Simulation summary

surface dissociation step CH3CHCHC* + * → CH3CCHC* + H* on Al/Ru-terminated RuAl(110) by RPBE//rev-vdW-DF2 → activation barrier from the adsorbed reactant 0.78 eV
H2O* dissociation to OH* + H* on Br/Mo(321) with 7.2 Br atoms/nm², 1.11 nm² cell by optB88-vdW//rev-vdW-DF2 (remark: the same calculation in rev-vdW-DF2 missed its lab check on clean surfaces' barriers) → activation barrier from the adsorbed reactant 0.57 eV, reverse activation barrier from the separately adsorbed products 1.82 eV, energy of the transition state less that on the clean surface, both relative to the gas 0.31 eV
RhH(CO)4* → Rh(CO)4* + H* on Rh(111) by optB88-vdW//rev-vdW-DF2 (remark: the same calculation in rev-vdW-DF2 missed its lab check; a bond is so stretched that an adsorbate may be little more than its pieces; it probably has a faster way to split) → activation barrier from the adsorbed reactant 0.03 eV
reaction Ir(C2H4)2(acac)* → Ir(C2H4)2* + acac* on Ir(111) precovered with 7.4 O per nm², 1.61 nm² cell, acac: acetylacetonate by RPBE//rev-vdW-DF2 (remark: the reactant is unbound in this method, so this means little) → activation barrier from the adsorbed reactant 0.64 eV